amorphous-phase InGaZnO4, O atom (bonded to 1 In and 2 Ga; 3.88 Å from the defect) at interstitial H (charge -1; as a hydroxyl; nearest metals In at 2.5 Å, Ga at 2.6 Å, Ga at 2.7 Å, In at 2.8 Å and Ga at 2.9 Å) | HSE06 on r²SCAN geometries (remark: such values missed their lab check; a learned potential made the glass; metals trap two of the electrons, and in HSE06 such forms are almost never as stable as charge +1) | ¹⁷O quadrupolar coupling constant C_Q: 6.23 MHz